Simulation summary

- RbNa4I5 (C2/m), neutral Na interstitial, 30-atom cell, from the pure elements: r2SCAN meta-GGA energy of formation 2.11 eV
- Co$_{3}$Ru$_{3}$W$_{2}$ (P$\bar{6}$m2), neutral $\mathrm{V_{W}}$ (site 1 of 2), supercell size: 24 atoms, reference: pure elements: mBEEF (remark: doubtful: it includes the strain energy of another functional's geometry) energy of formation 2.63 eV
- As$_{4}$GaIn$_{5}$Sb$_{2}$ (Pmm2), neutral $\mathrm{V_{In}}$ (site 4 of 5), supercell size: 24 atoms, reference: pure elements: optPBE-vdW (remark: doubtful: it includes the strain energy of another functional's geometry) energy of formation 1.63 eV
- F$_{6}$FeNb (Fm$\bar{3}$m), neutral $\mathrm{Fe_{Nb}}$, supercell size: 32 atoms, reference: pure elements: r2SCAN+rVV10 (remark: doubtful: the run may have ended in a false, metastable or unconverged electronic or spin state) energy of formation 1.79 eV
- Ag$_{4}$Al$_{5}$Ca$_{2}$ (Fmmm), neutral $\mathrm{Ca_{i}}$, supercell size: 33 atoms, reference: pure elements: HSE06 hybrid DFT (remark: doubtful: it includes the strain energy of another functional's geometry) energy of formation 0.82 eV
- Ag$_{3}$BaSb$_{2}$ (P$\bar{1}$), neutral $\mathrm{N_{i}}$, supercell size: 24 atoms, reference: pure elements: BEEF-vdW (remark: doubtful: it includes the strain energy of another functional's geometry) energy of formation 1.30 eV
- CN$_{2}$Nb$_{2}$Ta (P3m1), neutral $\mathrm{Nb_{Ta}}$ (site 2 of 2), supercell size: 48 atoms, reference: pure elements: r2SCAN+SOC (remark: doubtful: it includes the strain energy of another functional's geometry) energy of formation -0.09 eV
- Mn$_{3}$Ti (P3m1), neutral $\mathrm{Mn_{Ti}}$ (next to 12 Mn and 4 Ti), 36-atom supercell, Mn-rich conditions: PET-OMat-S (machine-learned potential) energy of formation 0.04 eV
- Y2Ir3Zn (R-3m), neutral O interstitial, 24-atom cell, from the pure elements: r2SCAN meta-GGA energy of formation -1.91 eV
- C$_{2}$SiV$_{4}$ (Cmcm), neutral $\mathrm{Vac_{Si}}$, supercell size: 42 atoms, reference: pure elements: r2SCAN+D3(BJ) (remark: doubtful: it includes the strain energy of another functional's geometry) energy of formation 2.35 eV
- V2W3N5 (Cm), neutral V vacancy (site 1 of 2), 30-atom cell, from the pure elements: r2SCAN meta-GGA energy of formation 0.52 eV
- CaGaI$_{3}$ (C2/m), neutral $\mathrm{V_{Ca}}$, supercell size: 30 atoms, reference: pure elements: DFT (PBEsol) energy of formation 4.59 eV